Simulation summary

Rb2BeSiO4 (Cmc21) was studied in r²SCAN, where its E_f equals -2.63 eV/atom.